Calculated properties

Formula  Case  Method  Remark  Result
dissociation of adsorbed Al(CH3CH(CH2)CH3)3 into adsorbed Al(CH3CH(CH2)CH3)2 and CH3CH(CH2)CH3 on Al/Ru-terminated RuAl(110)  -  harmonic transition-state theory on optB88-vdW//rev-vdW-DF2  the same calculation in rev-vdW-DF2 missed its lab check on barriers  log10 kf(200 °C) in s⁻¹ 12.2; log10 kf(300 °C) in s⁻¹ 12.5; log10 kf(400 °C) in s⁻¹ 12.7; base-10 logarithm of the per-site reverse rate constant in s⁻¹ at 300 °C and unit coverages 10.2; log10 of the reaction probability per gas-surface collision at 300 °C 0.0
elementary step *CHOH → *HCO + *H on tetragonal-phase MoSi2(110) with mixed Mo/Si termination  -  harmonic transition-state theory on r²SCAN+rVV10//rev-vdW-DF2  the same calculation in rev-vdW-DF2 missed its lab check on barriers  log10 kf(200 °C) in s⁻¹ 9.4; log10 kf(300 °C) in s⁻¹ 10.0; log10 kf(400 °C) in s⁻¹ 10.4; base-10 logarithm of the per-site reverse rate constant in s⁻¹ at 300 °C and unit coverages 0.0
the reaction N2H4* → 2 NH2* on Ru(0001) precovered with 3.1 Me-amd per nm²  1.59 nm² cell, Me-amd: N,N'-dimethylacetamidinate  harmonic transition-state theory on optB88-vdW//rev-vdW-DF2  the same calculation in rev-vdW-DF2 missed its lab check on clean surfaces' barriers  log10 kf(200 °C) in s⁻¹ 8.2; log10 kf(300 °C) in s⁻¹ 9.0; log10 kf(400 °C) in s⁻¹ 9.6; base-10 logarithm of the per-site reverse rate constant in s⁻¹ at 300 °C and unit coverages -10.3
rearrangement of Hf(NH2)Cl4* into Hf(HCl)(NH)Cl3* on the Hf/N termination of HfN(100)  -  harmonic transition-state theory on RPBE//rev-vdW-DF2  no saddle was found on the path  log10 kf(200 °C) in s⁻¹ -3.5; log10 kf(300 °C) in s⁻¹ -0.3; log10 kf(400 °C) in s⁻¹ 2.0
reaction Sc(Me-amd)Cp2* → ScCp2* + Me-amd* on Sc/Si-terminated ScSi(010) (axes c < a < b)  Me-amd: N,N'-dimethylacetamidinate  harmonic transition-state theory on r²SCAN+rVV10//rev-vdW-DF2  the same calculation in rev-vdW-DF2 missed its lab check on barriers; an adsorbate's ring lies on the surface, and has nearly left its metal  log10 kf(200 °C) in s⁻¹ 4.9; log10 kf(300 °C) in s⁻¹ 6.5; log10 kf(400 °C) in s⁻¹ 7.6
reaction AlH2(Cp)* → AlH(Cp)* + H* on Al-terminated D023-ZrAl3(110)  -  harmonic transition-state theory on RPBE//rev-vdW-DF2  -  log10 kf(200 °C) in s⁻¹ 10.4; log10 kf(300 °C) in s⁻¹ 11.0; log10 kf(400 °C) in s⁻¹ 11.4; base-10 logarithm of the per-site reverse rate constant in s⁻¹ at 300 °C and unit coverages 11.6; log10 of the reaction probability per gas-surface collision at 300 °C 0.0
reaction Al(N(CH3)2)(acac)* → Al(N(CH3)2)* + acac* on Al-terminated Ni2Al3(10-11)  acac: acetylacetonate  harmonic transition-state theory on optB88-vdW//rev-vdW-DF2  the same calculation in rev-vdW-DF2 missed its lab check on barriers  log10 kf(200 °C) in s⁻¹ 1.8; log10 kf(300 °C) in s⁻¹ 3.9; log10 kf(400 °C) in s⁻¹ 5.4; base-10 logarithm of the per-site reverse rate constant in s⁻¹ at 300 °C and unit coverages 4.9
the reaction CH2C* → CHC* + H* on Al/Cu-terminated θ-CuAl2(101)  -  harmonic transition-state theory on r²SCAN+rVV10//rev-vdW-DF2  the same calculation in rev-vdW-DF2 missed its lab check on barriers; the surface itself rearranges  log10 kf(200 °C) in s⁻¹ 1.9; log10 kf(300 °C) in s⁻¹ 3.9; log10 kf(400 °C) in s⁻¹ 5.2